Simulation summary

trigonal Fe$_{3}$GeRh$_{2}$ (space group P$\bar{3}$m1)
functional: r2SCAN+rVV10
intraband plasma frequency maximised over crystal directions: 4.92 eV
majority-spin plasma frequency squared minus minority-spin plasma frequency squared: 17.2 eV²

NiIr7 (space group P-6m2)
functional: r2SCAN+rVV10
intraband plasma frequency maximised over crystal directions: 8.28 eV
plasma frequency spread Δω$_{p}$ (max − min): 2.94 eV

tetragonal CCoLa (space group P4$_{2}$/mmc)
functional: r2SCAN+rVV10
intraband plasma frequency maximised over crystal directions: 2.20 eV
plasma frequency spread Δω$_{p}$ (max − min): 1.02 eV

Pd5ZnSe (space group P4/mmm)
functional: r2SCAN+rVV10
intraband plasma frequency maximised over crystal directions: 3.62 eV
plasma frequency spread Δω$_{p}$ (max − min): 1.02 eV

hexagonal B$_{2}$PrPt$_{6}$ (space group P6/mmm)
functional: r2SCAN+rVV10
intraband plasma frequency maximised over crystal directions: 5.70 eV
plasma frequency spread Δω$_{p}$ (max − min): 0.60 eV

tetragonal Cu$_{6}$P$_{5}$Sr$_{2}$ (space group I4/mmm)
functional: r2SCAN+rVV10
intraband plasma frequency maximised over crystal directions: 3.33 eV
plasma frequency spread Δω$_{p}$ (max − min): 0.70 eV

orthorhombic AuBa$_{2}$CaCu$_{2}$O$_{7}$ (space group Pmmm)
functional: r2SCAN+rVV10
intraband plasma frequency maximised over crystal directions: 3.47 eV
plasma frequency spread Δω$_{p}$ (max − min): 2.32 eV

CsCl-type CaTl (space group Pm$\bar{3}$m)
functional: r2SCAN+rVV10
intraband plasma frequency maximised over crystal directions: 6.85 eV
plasma frequency spread Δω$_{p}$ (max − min): 0.00 eV

Au2Ga5Sb (space group P-3m1)
functional: r2SCAN+rVV10
intraband plasma frequency maximised over crystal directions: 4.75 eV
plasma frequency spread Δω$_{p}$ (max − min): 2.81 eV

1T-tantalum(IV) sulfide (space group P$\bar{3}$m1)
functional: r2SCAN+rVV10
intraband plasma frequency maximised over crystal directions: 5.65 eV
plasma frequency spread Δω$_{p}$ (max − min): 3.82 eV

rhombohedral HfInS$_{2}$ (space group R$\bar{3}$m)
functional: r2SCAN+rVV10
intraband plasma frequency maximised over crystal directions: 5.30 eV
plasma frequency spread Δω$_{p}$ (max − min): 3.91 eV

Nb3Te4 (space group P63/m)
functional: r2SCAN+rVV10
intraband plasma frequency maximised over crystal directions: 2.70 eV
plasma frequency spread Δω$_{p}$ (max − min): 2.19 eV

hexagonal Hf$_{2}$InN (space group P6$_{3}$/mmc)
functional: r2SCAN+rVV10
intraband plasma frequency maximised over crystal directions: 4.22 eV
plasma frequency spread Δω$_{p}$ (max − min): 0.45 eV

trigonal SbTe$_{2}$ (space group P$\bar{3}$m1)
functional: r2SCAN+rVV10
intraband plasma frequency maximised over crystal directions: 5.12 eV
average in-plane plasma frequency: 4.99 eV

hexagonal InPb$_{2}$Rh$_{3}$ (space group P6/mmm)
functional: r2SCAN+rVV10
intraband plasma frequency maximised over crystal directions: 6.97 eV
plasma frequency spread Δω$_{p}$ (max − min): 4.26 eV

orthorhombic Ca$_{3}$Ga$_{2}$Zn$_{2}$ (space group Immm)
functional: r2SCAN+rVV10
intraband plasma frequency maximised over crystal directions: 5.86 eV
plasma frequency spread Δω$_{p}$ (max − min): 4.01 eV